Computed values

Q: What does r2SCAN+rVV10 give for an S atom (in F3S; bonded to 3 F, and to Ni of the surface) of reacted SF6 (split into F3S (on Ni) and 3 × F (on Si)) on clean NiSi(010) slab (Miller indices referred to the Pnma cell with b shortest) (coverage 0.89 per nm²) (remark: the thin slab distorts; the surface is metastable, as it has a lower form; other products may be lower)?
A: The smallest bonded S–F distance is 1.57 Å, the longest S–F bond is 1.59 Å, the r(S_ads–Ni_surf) is 1.94 Å and the vertical position with respect to the top non-H surface atom prior to adsorption is 2.2 Å.